First-principles data

compound; symmetry; case; method; remark; 600 K Seebeck coefficient when doped to 1e+18 carriers per cubic centimeter [μV/K]; 600 K Seebeck coefficient when doped to 1e+19 carriers per cubic centimeter [μV/K]; 600 K Seebeck coefficient when doped to 1e+20 carriers per cubic centimeter [μV/K]; 600 K Seebeck coefficient when doped to 1e+21 carriers per cubic centimeter [μV/K]
orthorhombic Sr-Pb compound Sr₂Pb; Pnma; holes; r2SCAN with spin–orbit coupling; The undoped crystal's own electrons and holes change the coefficient by 10 μV/K or more up to 10¹⁹ per cm³ at 600 K and up to 10²⁰ at 900 K, and the second set's often at heavier doping and lower temperature too. Those values, of which some even have their sign reversed, hang on the gap, and on giving electrons and holes the same relaxation time. r2SCAN usually makes a gap too narrow. HSE06 gives these bands a gap of 0.12 eV; -62; 297; 169; 57